{"formula": "Cs2BiSbN2", "sg": "Cm, monoclinic", "xc": "DFT (LDA)", "remark": "doubtful: it includes the strain energy of another functional's geometry", "mixing energy relative to CsBiN and CsSbN in the C2/m structure [meV atom⁻¹]": -0.353}